Simulation summary

AlCo₄Mn₃ [I4/mmm], (114) slab
functional: r2SCAN meta-GGA
E_surf: 2.40 J/m²